Calculated properties

Task: estimate the LDA (VWN) result for WMoSe3S (P3m1, no. 156) (remark: doubtful: it includes the strain energy of another functional's geometry).
Answer: excess enthalpy over a mechanical mixture of P-6m2 WMoSe4 and P-6m2 WMoS4 13.20 meV per atom